Compound, Space group, Theory, Calculated minimum direct energy gap less the fundamental gap with the dielectric-dependent range-separated hybrid DD-RSH-CAM [eV]
ScAl(BO3)2, R-3, DD-RSH-CAM, 0.37
Y2HgO4, "C2/m, No. 12", DD-RSH-CAM with spin-orbit coupling, 0.14
MgCdSeS, "P3m1, No. 156", DD-RSH-CAM with spin-orbit coupling, 0.00
LaRhTeO6, "P-31c, No. 163", DD-RSH-CAM with spin-orbit coupling, 0.19
YBiO3, "R3c, No. 161", DD-RSH-CAM with spin-orbit coupling, 0.13
Al2GeSe, "I-42d, No. 122", DD-RSH-CAM with spin-orbit coupling, 0.12
ordered CdTe0.75S0.25, "P3m1, No. 156", DD-RSH-CAM with spin-orbit coupling, 0.00
orthorhombic strontium stannate, "Pnma, No. 62", DD-RSH-CAM with spin-orbit coupling, 0.03